crystal & case & method & remark & E$_{a}$(vacancy hop) − E$_{a}$(Mo self-hop), from barrier difference minus vacancy binding [eV] \\
\hline
substitutional tin on an molybdenum site in a-Mo$_{2}$C & average over sites & r2SCAN & not checked against measurements; a learned potential made the glass; some hops differ from the host atom's; only 2 sites gave a value; sites were chosen for an easy hop of the host's atom & -0.99 \\